{"formula": "LiTaO3", "sg": "Cmcm", "xc": "r2SCAN meta-GGA", "remark": "doubtful: it includes the strain energy of another functional's geometry", "ΔE relative to R3c [meV per atom]": 202.6}